Computed values

BeCdNF in P3m1, external pressure of 5 GPa
functional: PBEsol
average DOS within approximately ±0.2 eV of the Fermi level: 0.207 states/eV per atom

Ir3Ag in Cmmm
functional: PBE
average DOS within approximately ±0.2 eV of the Fermi level: 1.540 states/eV per atom
average v_F: 3.227 10⁵ m/s

rock-salt InN in Fm-3m, at 3 GPa
functional: PBE+rVV10L
average DOS within approximately ±0.2 eV of the Fermi level: 0.010 states/eV per atom

SnPtTe4 in C2/m
functional: LDA
average DOS within approximately ±0.2 eV of the Fermi level: 0.449 states/eV per atom

TaWSe4 in P-6m2
functional: LAK
average DOS within approximately ±0.2 eV of the Fermi level: 0.396 states/eV per atom

SrLuAl4Ge4 in P2/m, biaxially strained by +2.4% in the (001) plane, cell otherwise fixed
functional: PBEsol
average DOS within approximately ±0.2 eV of the Fermi level: 0.241 states/eV per atom

YSbSe3 in Immm, on the lattice of BiSbSe3
functional: PBE
remark: doubtful
average DOS within approximately ±0.2 eV of the Fermi level: 0.303 states/eV per atom

θ-Ni2Si in P63/mmc
functional: LDA
average DOS within approximately ±0.2 eV of the Fermi level: 0.536 states/eV per atom

SnSSe in R3m
functional: vdW-DF-C09
average DOS within approximately ±0.2 eV of the Fermi level: 0.358 states/eV per atom
average v_F: 6.080 10⁵ m/s

ZnIn2SiO6 in P4/mmm
functional: PBE
average DOS within approximately ±0.2 eV of the Fermi level: 0.129 states/eV per atom

VPtS4 in C2/m, in the VPtSe4 lattice
functional: PBE+D3(BJ)
average DOS within approximately ±0.2 eV of the Fermi level: 0.446 states/eV per atom
spin polarization near the Fermi level: 70.44 %
max. atomic spin moment m_s: 1.194 Bohr magnetons

Ir4SiGe3 in Pm, on the lattice of Ni4SiGe3
functional: r2SCAN
average DOS within approximately ±0.2 eV of the Fermi level: 0.477 states/eV per atom